First-principles data

DFT-r2SCAN run on monoclinic CoGe (space group C2/m) finished: r2SCAN resistivity of a square wire of width 8 nm at 300 K, including any spin-orbit correction = 9.3 μΩ·cm, electron transport relaxation time τtr at 300 K (Drude model, r2SCAN, incl. any SOC correction) = 17.0 fs, r2SCAN Ziman electron-phonon resistivity at 77 K, SOC-corrected where applicable = 2.16 μΩ·cm, r²SCAN intraband plasma frequency with spin-orbit coupling correction, if any = 4.43 eV, temperature coefficient of the phonon-limited resistivity at 300 K (r2SCAN, with any spin-orbit correction) = 0.368 % per K, ratio of worst-direction to best-direction resistivity in r2SCAN, after any SOC correction = 8.22
r²SCAN+rVV10 run on TlLaGa4I8 (space group I-4, tetragonal) finished: shear elastic modulus = 6 GPa, Young modulus = 16 GPa
DFT-r2SCAN run on Ba4CaCo2N4 (space group P2_1/c, monoclinic) finished: formation enthalpy = -0.62 eV per atom
r²SCAN+rVV10 run on NbSeBr3 (space group P2/c) finished: shear elastic modulus = 6 GPa, Young modulus = 17 GPa
anisotropic Eliashberg theory in r²SCAN run on Y3AlSi5 (space group I4_1md, tetragonal), spin-orbit: if heavy finished: r2SCAN superconducting critical temperature from the anisotropic Eliashberg equations with any spin–orbit coupling (SOC) correction applied = 5.6 K
DFT-r2SCAN run on CsAu (space group Fm-3m, cubic) finished: formation enthalpy = -0.30 eV per atom
r²SCAN+rVV10 run on Nd2Bi (001) surface (space group I4/mmm, tetragonal) finished: surface energy per unit area = 0.85 J/m²
DFT-r2SCAN run on Sc6Ag5 (space group Immm), (013) surface finished: E_vac − EF = 3.15 eV
DFT-r2SCAN run on BaTiSi2O7 (space group P4/mbm, tetragonal) finished: formation enthalpy = -3.20 eV per atom
DFT-r2SCAN run on AlTi2O4 (space group Fd-3m, cubic) finished: max. atomic moment = 0.69 Bohr magnetons, volume magnetization μ0M = 0.00 T, abs((N_↑ − N_↓)/(N_↑ + N_↓)) at EF = 0.00 %, magnetic energy difference ΔE = E_other − EFM (lowest-energy other order) = -40 meV per magnetic atom
r²SCAN with spin-orbit coupling run on LiBiO2 (space group Pmn21) finished: VBM spin splitting (r2SCAN) = 1 meV, r2SCAN spin splitting at the conduction band minimum = 103 meV, valley splitting at the valence band maximum (r2SCAN) = 0.000 meV
r²SCAN+rVV10 run on chalcopyrite ZnSiAs2 finished: theoretical band-gap energy = 1.36 eV; vs measured: band gap 1.7 eV (chalcopyrite, 298 K)